Computed values

At the DD-r2SCANH level, BeCd₃Te₄ in Pmm2, orthorhombic shows a calculated minimum vertical band gap of 2.224 eV.